Simulation summary

We ran ωB97M-V//ωB97X-D3(BJ) on gaseous TiI3 (name: titanium triiodide) (remark: unsure, as CCSD(T) disagrees) and found that its vertical ionization energy is 8.74 eV. When the reaction O-Si(SiCl3)Cl2* + H2O → O-Si(SiCl3)Cl(OH)* + HCl (co-reactant's ligand exchange; following O-H* + Si2Cl6 → O-Si(SiCl3)Cl2* + HCl; the grafted Si is bonded to one O of the surface; SiCl3 = trichlorosilyl) on amorphous SiO2 with 4.1 OH per nm² (1.45 nm² cell) is calculated with r2SCAN+rVV10 (remark: one patch of a glass that a learned potential made), the zero-point correction to the activation barrier (from the adsorbed state) is -0.03 eV, the zero-point correction to the transition-state energy (relative to the separated reactants) is 0.07 eV, the zero-point correction to the adsorption energy before reaction is 0.10 eV and the zero-point correction to the reaction energy (from the separated reactants to the separated products) is -0.04 eV. When a Ga atom (bonded to 4 O; 3.89 Å from the defect) at interstitial H (charge -1; as H on metal; nearest metals Zn at 1.6 Å, Ga at 1.8 Å, In at 3.0 Å, In at 3.2 Å and Zn at 3.3 Å) in amorphous 2:1:1 indium-gallium-zinc oxide is calculated with LAK on r2SCAN geometries (remark: such values missed their lab check; a learned potential made the glass; usually not the lowest form at this charge), the quadrupole coupling C_Q of ⁷¹Ga is -8.5 MHz. We ran scalar-relativistic CCSD(T) on a pair of neutral Mo and Hf atoms in vacuum (lowest state identified, spin-unrestricted SCF) (remark: unlike r2SCAN's) and found that its net number of unpaired spins (1.6 Å apart) is 0.00. We ran HSE06 (partly with r2SCAN force constants) + T-matrix and Boltzmann transport on B-site Si in zinc-blende boron phosphide (1E20 defects/cc, defect charge +1, free-carrier scattering off) (remark: the same calculation in r2SCAN missed its lab check on dopants that give free carriers) and found that its lattice thermal conductivity at 300 K (with only the defect's mass change) is 390 W/(m K) and its lattice thermal conductivity at 300 K (with only the defect's force-constant change) is 387 W/(m K). We ran PBE0-D3(BJ) on the gas-phase reaction SiMeCl3 + H2O → SiCl3(OH) + CH4 (remark: not checked against measurements; the barrier from the reactants' complex may be much higher) and found that its activation enthalpy at 298 K (one step, from separated reactants) is 176.5 kJ/mol and its activation entropy at 298 K and 1 bar (one step, from separated reactants) is -149 J/(mol K). When a freestanding (100)-oriented ZrO2 thin film 6 cation layers thick, cut from the ferroelectric orthorhombic Pca2_1 phase (polar axis [001], NH occupying surface O sites at a coverage of 1 per 26 Å² on each face) is calculated with LDA on r2SCAN+rVV10 geometries (remark: not checked against measurements; sensitive to the arrangement of H), the magnitude of the difference between its faces' vacuum levels is 0.00 eV. When Mg and Hf co-doped wurtzite Al0.75Sc0.25N (4.17% and 4.17% of cation sites, respectively) (σ = 0, single SQS configuration, Al32Sc12Hf2Mg2N48) is calculated with r2SCAN+rVV10, the effective coordination number of Mg is 4.0, the mean bond length of Mg is 2.065 Å, the effective coordination number of N is 3.8 and the mean bond length of N is 1.943 Å. When the NiSi(010) surface step SiHCl(ad) → SiCl(ad) + H(ad) (Ni/Si-terminated, cell edges b < a < c) is calculated with RPBE//rev-vdW-DF2 (remark: not checked against measurements), the reaction energy (each species adsorbed separately) is -0.29 eV. When a Si atom (in H8NSi3; bonded to 3 H and N; Si-N 1.77 Å) of reacted trisilylamine (split into H8NSi3 (on O and Zn) and H (on Ga)) on bare amorphous InGaZnO4 substrate (coverage 0.86 × 10¹⁴ cm⁻²) is calculated with HSE06 ΔSCF on r2SCAN+rVV10 geometries (remark: not checked against measurements; one small patch, and a learned potential made the glass; other products may be lower), the core-level Si 2p3/2 binding-energy shift (relative to Si bonded to 3 H and N in gaseous SiH3(NSi2H6)) is 0.60 eV. We ran rev-vdW-DF2 on atomic Cl adsorbed on Al-terminated θ-CuAl2(001) precovered with 9.6 Cl per nm² (lateral cell area: 1.46 nm²) (remark: the surface itself rearranges; an adsorbed state may be short-lived; the layer has a lower arrangement that the search missed; may include a further rebuilding of the surface) and found that its net Bader charge on the adsorbate is -0.77 e, its work function change on adsorption is 0.09 eV and its highest harmonic wavenumber of the adsorbate is 320 cm-1. We ran optB88-vdW//rev-vdW-DF2 on CH3C(CH2)NCHC* on Si-terminated NiSi2(111) (remark: the same calculation in rev-vdW-DF2 missed its lab check) and found that its formation energy (against CH4(g), NH3(g) and H2(g)) is 5.93 eV. When a free-standing (001) film of 6 cation layers cut from polar orthorhombic (Pca21) Hf0.5Zr0.5O2 (polar axis c, Hf and Zr in alternate planes, 1×2 cell, with 3 × (F⁻ added on the positive face and O replaced by F on the negative face) per 53 Å² cell) is calculated with PBEsol on r2SCAN+rVV10 geometries (remark: not checked against measurements; includes the effect of the field from its faces' net charge; it may have no barrier to the lower form; rough, as the bare film leaves this phase; only metastable), the energy change from the bare film (per pair of charges put on the faces, taking up HF and giving off H2O, negative if favorable) is -2.362 eV. When the gas-phase protolysis NbCl5 + H2O2 → Nb(OOH)Cl4 + HCl is calculated with ωB97X-D3(BJ), the activation entropy at 298 K and 1 bar (from separated reactants, singlet path) is -158.7 J/(mol K) and the zero-point contribution to the activation enthalpy (from separated reactants, singlet path) is -8.8 kJ/mol. When Al/Co-terminated CoAl(110) with adsorbed CH3CCH is calculated with RPBE//rev-vdW-DF2 (remark: the same calculation in rev-vdW-DF2 missed its lab check), the adsorption energy (negative if bound) is -1.99 eV and the formation energy (against CH4(g) and H2(g)) is 2.98 eV. When polar orthorhombic (Pca21) ZrO2 with Gd on 6.25% of the cation sites and compensating vacancies on 1.56% of the O sites (clamped to the polar phase's (111) plane at +1% biaxial strain, in its own lowest orientation, one quasi-random Zr30Gd2O63 cell) is calculated with HSE06 on r2SCAN+rVV10 geometries (remark: not checked against measurements; 4f levels left out), the calculated band gap (counting any defect levels) is 5.05 eV. We ran r2SCAN meta-GGA on an In atom (bonded to 6 O; 2.95 Å from the defect) at interstitial H (charge -1; as H on metal; nearest metals In at 1.9 Å, In at 2.1 Å, In at 2.9 Å, In at 3.0 Å and Zn at 3.4 Å) in amorphous 4:1:1 indium-gallium-zinc oxide (remark: not checked against measurements; a learned potential made the glass; usually not the lowest form at this charge; without the cell's charged background, about 0.2 eV higher per unit of positive charge; with the core hole its sign may differ) and found that its initial-state In 1s binding-energy shift (relative to its element's mean in the defect-free film) is 0.14 eV and its initial-state In 1s binding-energy shift (relative to the same atom without the defect) is -0.01 eV. When gas-phase SiHF3 fragmenting into SiF3 and atomic hydrogen is calculated with B2GP-PLYP-D3(BJ)//ωB97X-D3(BJ) (remark: not checked against measurements), the bond dissociation energy at 0 K is 4.18 eV. When the band of the Si-H stretch of SiH bonded to Ge and two Si (one mode per cell) at the reacting site after the step Si2H6(g) → Si2H5* + H* (at the two atoms of one dimer (bare Si and bare Si)) on clean Si0.75Ge0.25(001)-2×1 (A_cell = 2.4 nm²) is calculated with r2SCAN+rVV10 (remark: the product may have lower forms), the mean length of the stretching bonds is 1.494 Å and the Cartesian force constant between the bond's two atoms (along the bond) is 16.0 eV/Å². When a Ga-on-N antisite defect in gallium(III) nitride (GaN) (spin magnetic moments of 0 and 1 μB in charge states +4 and +3, respectively) is calculated with HSE06 hybrid DFT (remark: one charge is never the lowest (negative U)), the transition level above valence band (+4/+3) is 1.01 eV and the transition level below conduction band (+4/+3) is 2.20 eV. When Al at the Σ3 (111)[1-10] symmetric tilt grain boundary (coherent twin) in fcc Rh (substituting for Rh, 1.33 solute atoms per nm²) is calculated with r2SCAN meta-GGA, the shortest Al-Rh distance is 2.67 Å, the Bader charge of the Al solute is 2.14 e and the expansion normal to the boundary, relative to the clean one is 0.00 Å. When Si–Si bond rupture in aqueous medium with HF as the etching species (silicon represented by the cluster Si(SiH3)F2–SiH3) (6 additional explicit water molecules, 1 M etchant, associative pathway, not the lowest path found) is calculated with LC-ωPBE-D3(BJ)/SMD//B3LYP-D4 (remark: this method missed its lab check), the Gibbs energy barrier at 25 °C (largest rise from the reactants or any minimum reached first) is 96.2 kJ/mol. We ran HISS on a regular O atom near the interface of amorphous Al2O3 on β-Ga2O3(-201) (5.0 Å into the amorphous Al2O3 from interface 1, total charge +1, reaction: O-H → H on another O, sought towards the channel's middle) (remark: one path at one site in one model; the products have a lower arrangement; not checked against measurements) and found that its reverse barrier is 0.63 eV and its reaction energy (final less initial state) is 0.36 eV. When *NH3 → *NH2 + *H on CO*-precovered Mo(110), 7.1 CO* nm⁻² (lateral cell area: 1.12 nm²) is calculated with harmonic transition-state theory on RPBE//rev-vdW-DF2 (remark: the layer rearranges into a higher form than its reference, and a lower one may exist; any barrier to entering the layer is left out), the log10 of the reaction probability per collision from the gas (300 °C, if the layer doesn't block it) is -7.0. When aniline adsorbed on chlorinated rutile TiO2(110), with 2.6 terminal Cl and 2.6 bridging Cl per nm² (molecular adsorbate, areal density 0.87 nm⁻²) is calculated with RPBE-D3//r2SCAN+rVV10 (remark: not checked against measurements; depends on the slab's thickness), the adsorption energy (negative if bound) is -1.50 eV. When SrAg2Ge2 (strontium silver germanide) (space group I4/mmm) (single-crystalline, (001) top surface, in-plane current with I ⟂ [100], specularity parameter p = 0 at all surfaces) is calculated with r2SCAN + a Boltzmann size-effect model (remark: not checked against measurements; its bulk resistivity comes from a calculation that missed its lab check), the thin-film resistivity at 295 K (5 nm thick) is 33.5 μΩ cm, the thin-film resistivity at 295 K (10 nm thick) is 25.3 μΩ cm and the thin-film resistivity at 295 K (20 nm thick) is 20.5 μΩ cm. When the gas-phase reaction CHI3 → CI3 + H is calculated with a collision-limit estimate on ωB97M(2)//PBE0-D3(BJ) (remark: not checked against measurements), the log10 of an upper bound on the high-pressure rate constant in s⁻¹ (200 °C) is -25.5, the log10 of an upper bound on the high-pressure rate constant in s⁻¹ (300 °C) is -18.1 and the log10 of an upper bound on the high-pressure rate constant in s⁻¹ (400 °C) is -12.9. When the reaction Ru(CH2CHCH2)2* → Ru(CH2CHCH2)(CH2CHCH)* + H* on Ru(0001) is calculated with RPBE//rev-vdW-DF2 (remark: this method puts whole depositions too far uphill), the reaction energy (each species adsorbed separately) is -0.53 eV. When an O atom (bonded to 3 In and 1 Zn at 1.98 to 2.19 Å) in amorphous In-Zn oxide (In:Zn = 1:3) (defect-free, quenched sample 2) is calculated with LAK on r2SCAN geometries (remark: such values missed their lab check; a learned potential made the glass), the quadrupole coupling C_Q of ¹⁷O is -1.28 MHz. When the gas-phase reaction SnH3(iPr) → SnH4 + propene is calculated with ωB97M-V//PBE0-D3(BJ) (remark: not checked against measurements), the activation enthalpy at 298 K (one step) is 344.9 kJ/mol, the Gibbs energy of activation at 298 K and 1 bar (one step) is 345 kJ/mol, the Gibbs energy of activation at 500 K and 1 bar (one step) is 344 kJ/mol and the Gibbs energy of activation at 700 K and 1 bar (one step) is 344 kJ/mol. We ran r2SCAN meta-GGA on an O atom (of a hydroxyl; neighbours Ga at 1.84 Å (which has 4 O), Zn at 2.14 Å (5 O), In at 2.28 Å (4 O); H at 1.026 Å; 1.03 Å from the defect) at interstitial H (charge -1; as a hydroxyl; nearest metals Ga at 2.4 Å, Ga at 2.6 Å, Zn at 2.6 Å, In at 2.7 Å and In at 2.8 Å) in amorphous 5:1:3 indium-gallium-zinc oxide (remark: such values missed their lab check; a learned potential made the glass; it may ionize in a larger cell; metals trap two of the electrons, and in HSE06 such forms are almost never as stable as charge +1; includes a lasting rearrangement of the glass) and found that its quadrupole coupling C_Q of ¹⁷O is -4.49 MHz and its field-gradient asymmetry η is 0.39. When the aqueous cleavage of the Si-Si bond of SiH(SiH3)2-SiH3 (a cluster model of silicon) by water (helped by HF) (3 further explicit waters, etchant at 1 mol/L, direct path with no adduct) is calculated with DLPNO-CCSD(T)/CBS//B3LYP-D4 plus ωB97M-V/SMD solvation (remark: this method missed its lab check), the Gibbs energy of the reactant complex relative to the separated reactants (25 °C) is 32.8 kJ/mol, the Gibbs energy of the transition state relative to the separated reactants (Si-O forms, Si-Si breaks and 5 H transfers, 25 °C) is 175.3 kJ/mol and the Gibbs energy of the product complex relative to the separated reactants (25 °C) is -15.6 kJ/mol.